DFT results

| crystal | space group | functional | remark | K/G | vl [km/s] | transverse speed of sound [km/s] | Debye sound velocity vD [km/s] | Debye characteristic temperature [K] | minimum lattice thermal conductivity κ_min [W/m·K] |
|---|---|---|---|---|---|---|---|---|---|
| Pt3MnO8 | R-3m | r2SCAN+rVV10 | - | 1.72 | 4.13 | 2.36 | 2.62 | 346 | 0.97 |
| MgYSb2 | P4/nmm | r2SCAN+rVV10 | - | 1.73 | 4.26 | 2.43 | 2.70 | 273 | 0.58 |
| ZrPtCuIn | F-43m | r2SCAN meta-GGA | metallic, and in good metals electrons carry most of the heat | 3.85 | 4.33 | 1.90 | 2.14 | 247 | 0.68 |
| AuAgBaS2 | Cmme | r2SCAN meta-GGA | - | 3.02 | 3.37 | 1.61 | 1.82 | 189 | 0.45 |